Within r²SCAN, Ba2 Ga2 O7 Si1 (P2_1, #4) is found to have a volume of 15.5 Å3/atom.

Ni8ZnGe2 (Immm) was studied in r²SCAN, where its volume equals 11.5 Å3/atom.

Within r2SCAN+rVV10, Cu1 Li1 Pa2 Se6 (P1, #1) is found to have a volume of 26.0 Å3/atom.

K3 S8 Ti1 Y3 (R-3m, #166) was studied in r2SCAN+rVV10, where its volume equals 25.9 Å3/atom.

Within r2SCAN+U, Ba1 Mn3 O24 Sr7 Ti5 (Cm, #8) is found to have a volume of 11.7 Å3/atom.

Cs2NpB2O7 (C2/c) was studied in r²SCAN, where its volume equals 17.3 Å3/atom.

Within r²SCAN, K1 O6 Te1 W1 (P-31c, #163) is found to have a volume of 16.0 Å3/atom.

Within r²SCAN, ordered Zr0.5Ti1.5Mn (P4/mmm, #123) is found to have a volume of 15.6 Å3/atom.

LiBi2PaO6 (P21/c) was studied in r²SCAN, where its volume equals 15.8 Å3/atom.

B1 Fe2 Pt6 (Fm-3m, #225) was studied in r²SCAN, where its volume equals 14.3 Å3/atom.

Within r²SCAN, Au1 Hf2 Zn6 (P-3m1, #164) is found to have a volume of 16.1 Å3/atom.

Bi2MnSbO8 (Cmmm) was studied in r2SCAN+U, where its volume equals 13.1 Å3/atom.